Simulation summary

2H-silicon carbide in P6_3mc, No. 186, -0.75% biaxial strain in the (11-20) plane / Tersoff (force field) / energy relative to the unstrained structure: 2.077 meV/atom / average in-plane stress (σ_xx + σ_yy)/2 (tensile > 0): -4.458 GPa
MgRh3B in Amm2 / GGA-PBEsol / average volume per atom: 13 Å³/atom